Calculated properties

| compound | symmetry | functional | vibrational Helmholtz free energy at 50 K [meV atom⁻¹] | vibrational Helmholtz free energy at 100 K [meV atom⁻¹] | vibrational Helmholtz free energy at 200 K [meV atom⁻¹] | vibrational Helmholtz free energy at 298 K [meV atom⁻¹] | vibrational Helmholtz free energy at 600 K [meV atom⁻¹] | vibrational Helmholtz free energy at 1000 K [meV atom⁻¹] |
|---|---|---|---|---|---|---|---|---|
| SrCuSb | P63/mmc, No. 194 | r²SCAN+rVV10 | 21 | 15 | -10 | -47 | -205 | -474 |